{"formula": "gas-phase C2H4 elimination from Ir(C2H4)2⁻ yielding Ir(C2H4)⁻", "xc": "ωB97M-V//ωB97X-D3(BJ)", "remark": "not checked against measurements; unsure, as CCSD(T) disagrees; a ground state's spin is unsure; spin-contaminated", "dissociation energy at 0 K [eV]": 2.43}
{"formula": "gas-phase dissociation TiEtCl⁺ → TiCl⁺ + C2H5", "xc": "ωB97M-V//ωB97X-D3(BJ)", "remark": "not checked against measurements", "dissociation energy at 0 K [eV]": 2.65}
{"formula": "gas-phase reaction MoHCl⁻ → MoCl⁻ + H", "xc": "ωB97M-V//ωB97X-D3(BJ)", "remark": "not checked against measurements; a ground state's spin is unsure", "dissociation energy at 0 K [eV]": 3.10}
{"formula": "reaction WSF2⁺(g) → WSF⁺(g) + F(g)", "xc": "ωB97M-V//ωB97X-D3(BJ)", "remark": "not checked against measurements", "dissociation energy at 0 K [eV]": 5.77}
{"formula": "gas-phase dissociation GeCl3(SMe)⁻ → GeCl3⁻ + SMe", "xc": "ωB97M-V//ωB97X-D3(BJ)", "remark": "not checked against measurements", "dissociation energy at 0 K [eV]": 0.76}
{"formula": "the gas-phase dissociation IrCp(CO)⁻ → Ir(CO)⁻ + Cp", "xc": "ωB97M-V//ωB97X-D3(BJ)", "remark": "not checked against measurements", "dissociation energy at 0 K [eV]": 3.81}
{"formula": "fragmentation pathway [CH3CHF2]⁺ → CH3CHF + [F]⁺ (gas phase)", "case": "parent molecule: 1,1-difluoroethane", "xc": "ωB97M-V//ωB97X-D3(BJ)", "remark": "not checked against measurements", "dissociation energy at 0 K [eV]": 11.08}
{"formula": "gas-phase reaction ZrCl2I⁻ → ZrCl2⁻ + I", "xc": "ωB97M-V//ωB97X-D3(BJ)", "remark": "not checked against measurements; includes a large, rough spin-orbit shift; a ground state's spin is unsure", "dissociation energy at 0 K [eV]": 3.73}
{"formula": "gas-phase dissociation SnH3Me⁺ → SnH2Me⁺ + H", "xc": "ωB97M-V//ωB97X-D3(BJ)", "remark": "not checked against measurements", "dissociation energy at 0 K [eV]": 0.82}
{"formula": "SiH2(NCO)⁺ → SiH2⁺ + NCO (gas phase)", "xc": "ωB97M-V//ωB97X-D3(BJ)", "remark": "not checked against measurements", "dissociation energy at 0 K [eV]": 5.47}
{"formula": "gas-phase dissociation BMe2(OSiMe3)⁺ → BMe2 + OSiMe3⁺ (rearranged)", "xc": "ωB97M-V//ωB97X-D3(BJ)", "remark": "not checked against measurements", "dissociation energy at 0 K [eV]": 3.38}
{"formula": "gas-phase reaction SnCl(OH)3⁻ → Sn(OH)3⁻ + Cl", "xc": "ωB97M-V//ωB97X-D3(BJ)", "remark": "not checked against measurements", "dissociation energy at 0 K [eV]": 2.34}
{"formula": "the gas-phase dissociation TaClBr3⁺ → TaBr3 + Cl⁺", "xc": "ωB97M-V//ωB97X-D3(BJ)", "remark": "not checked against measurements; a ground state's spin is unsure", "dissociation energy at 0 K [eV]": 10.34}
{"formula": "the gas-phase dissociation As(NH2)2⁺ → As(NH2)⁺ + NH2", "xc": "ωB97M-V//ωB97X-D3(BJ)", "remark": "not checked against measurements", "dissociation energy at 0 K [eV]": 3.96}
{"formula": "fragmentation pathway [MnCl(CO)5]⁺ → Mn(CO)5 + [Cl]⁺ (gas phase)", "xc": "ωB97M-V//ωB97X-D3(BJ)", "remark": "not checked against measurements; far from the other functionals; the double hybrid and the other functionals disagree; a ground state's spin is unsure", "dissociation energy at 0 K [eV]": 8.14}
{"formula": "gas-phase dissociation SiH2(OSiMe3)⁺ → SiH(OSiMe3) + H⁺", "xc": "ωB97M-V//ωB97X-D3(BJ)", "remark": "not checked against measurements", "dissociation energy at 0 K [eV]": 9.18}
{"formula": "gas-phase dissociation SiMe2(NEtMe)⁻ → SiMe2 + NEtMe⁻", "xc": "ωB97M-V//ωB97X-D3(BJ)", "remark": "not checked against measurements", "dissociation energy at 0 K [eV]": 3.10}
{"formula": "the gas-phase dissociation YCl2(NHMe)⁺ → YCl2⁺ + NHMe", "xc": "ωB97M-V//ωB97X-D3(BJ)", "remark": "not checked against measurements", "dissociation energy at 0 K [eV]": 2.26}
{"formula": "the gas-phase dissociation MoOCl(OEt)⁻ → MoOCl + OEt⁻", "xc": "ωB97M-V//ωB97X-D3(BJ)", "remark": "not checked against measurements", "dissociation energy at 0 K [eV]": 4.11}
{"formula": "gas-phase dissociation WOF4(OMe2)⁺ (in loosely held pieces) → WOF4⁺ + Me2O", "xc": "ωB97M-V//ωB97X-D3(BJ)", "remark": "not checked against measurements", "dissociation energy at 0 K [eV]": 3.36}
{"formula": "gas-phase dissociation SnH2(NMe3)⁺ → SnH2⁺ (as loosely held pieces) + NMe3", "xc": "ωB97M-V//ωB97X-D3(BJ)", "remark": "not checked against measurements", "dissociation energy at 0 K [eV]": 1.75}
{"formula": "gas-phase dissociation TiCl3(NEtMe)⁻ → TiCl2(NEtMe)⁻ + Cl", "xc": "ωB97M-V//ωB97X-D3(BJ)", "remark": "not checked against measurements", "dissociation energy at 0 K [eV]": 4.98}
{"formula": "reaction CF3CHF⁺(g) → C2HF3⁺(g) + F(g)", "case": "parent molecule: 1,2,2,2-tetrafluoroethyl radical", "xc": "ωB97M-V//ωB97X-D3(BJ)", "remark": "not checked against measurements", "dissociation energy at 0 K [eV]": 3.17}
{"formula": "gas-phase reaction BClBr2⁻ → BBr2⁻ + Cl", "xc": "ωB97M-V//ωB97X-D3(BJ)", "remark": "not checked against measurements", "dissociation energy at 0 K [eV]": 4.11}
{"formula": "the gas-phase dissociation CHFClBr⁺ → CHFCl + Br⁺", "xc": "ωB97M-V//ωB97X-D3(BJ)", "remark": "not checked against measurements", "dissociation energy at 0 K [eV]": 3.72}
{"formula": "the gas-phase dissociation SbCl3(OH2)⁺ → SbCl2(OH2) + Cl⁺", "xc": "ωB97M-V//ωB97X-D3(BJ)", "remark": "not checked against measurements", "dissociation energy at 0 K [eV]": 6.75}
{"formula": "the gas-phase dissociation NMe2Pr⁺ → (CH3)2NCHCH2CH3 + H⁺", "case": "parent molecule: N,N-dimethylpropylamine", "xc": "ωB97M-V//ωB97X-D3(BJ)", "remark": "not checked against measurements", "dissociation energy at 0 K [eV]": 9.78}
{"formula": "gas-phase CO elimination from RuI(CO)2⁻ yielding RuI(CO)⁻", "xc": "ωB97M-V//ωB97X-D3(BJ)", "remark": "not checked against measurements; unsure, as CCSD(T) disagrees", "dissociation energy at 0 K [eV]": 1.97}
{"formula": "gas-phase dissociation TiCl3(NEtMe)⁺ → TiCl2(NEtMe)⁺ (rearranged) + Cl", "xc": "ωB97M-V//ωB97X-D3(BJ)", "remark": "not checked against measurements; the ion is at best metastable", "dissociation energy at 0 K [eV]": 2.84}
{"formula": "the gas-phase dissociation InClI⁻ → InI + Cl⁻", "xc": "ωB97M-V//ωB97X-D3(BJ)", "remark": "not checked against measurements", "dissociation energy at 0 K [eV]": 1.76}
{"formula": "gas-phase dissociation GeMeCl⁺ → GeCl⁺ + CH3", "xc": "ωB97M-V//ωB97X-D3(BJ)", "remark": "not checked against measurements", "dissociation energy at 0 K [eV]": 1.24}
{"formula": "gas-phase dissociation TiF4(NCMe)⁺ (rearranged) → TiF4⁺ + MeCN", "case": "NCMe: acetonitrile", "xc": "ωB97M-V//ωB97X-D3(BJ)", "remark": "not checked against measurements", "dissociation energy at 0 K [eV]": 3.94}